Calculated properties

We ran PET-MAD-S 1.6 (machine-learned potential) on alpha-NaFeO2-type HfSrN2 (remark: without LO-TO splitting) and found that its highest optical phonon frequency at Γ is 621 cm-1. We ran SevenNet-0 (machine-learned potential) on TiZnTeO6 [P312] and found that its lowest zone-center optical phonon frequency (negative if imaginary) is 63.37 cm-1. We ran vdW-DF3-opt1 on Sr2PtH4 [I4/mmm] (+2% biaxial strain in the (001) plane, other dimensions held) and found that its lowest zone-center optical phonon frequency (negative if imaginary) is 80.74 cm-1. When Al2GaAs2Sb [Imm2] (+3.6% biaxial strain in the (010) plane) is calculated with PBEsol, the theoretical smallest direct gap is 0.542 eV.